First-principles data

* Cu3VTe2Se2 [#35], (021) surface plane, V termination above Se, from the bulk band edges: r²SCAN ionization energy 4.33 eV
* Sr2Cu2CoO2S2 [#139], (103) surface plane, CoO termination above Sr, from the bulk band edges: r²SCAN ionization energy 3.91 eV
* Ca5P8 [#12], (10-1) surface plane, P termination above P and Ca5P4, from the bulk band edges: HSE ionization energy 4.72 eV
* rock-salt lead monoselenide [#225], (210) surface plane, PbSe termination above PbSe, from the bulk band edges: r2SCAN+rVV10 ionization energy 4.52 eV
* K6MgO4 [#186], (11-20) surface plane, K termination above KO, from the bulk band edges: HSE (remark: The ionisation energy lies outside the usual range, so it may be wrong) ionization energy 2.23 eV
* CaGe(PO4)2 [#15], (100) surface plane, a half-occupied layer of Ca termination above O, from the bulk band edges: r²SCAN ionization energy 5.13 eV
* Sr4SeS3 [#12], (201) surface plane, a half-occupied layer of Se termination above Sr, from the bulk band edges: HSE ionization energy 5.57 eV
* silicon(IV) oxide [#9], (001) surface plane, a half-occupied layer of O termination above Si, O and O, from the bulk band edges: r²SCAN ionization energy 10.53 eV; vs expt.: SiO2 (amorphous): ionisation energy = 9.4 eV
* Na2CdCl4 [#55], (010) surface plane, Na termination above Cl, from the bulk band edges: r²SCAN ionization energy 7.57 eV
* SrSnSiS4 [#11], (001) surface plane, Sn termination above S, from the bulk band edges: r²SCAN ionization energy 6.11 eV
* CdZn3Se4 [#38], (100) surface plane, CdZnSe2 termination above Zn2Se2, from the bulk band edges: r2SCAN+rVV10 ionization energy 5.80 eV
* Ga2Al4O9 [#165], (0001) surface plane, Al termination above 3 O and Al, from the bulk band edges: r²SCAN ionization energy 6.77 eV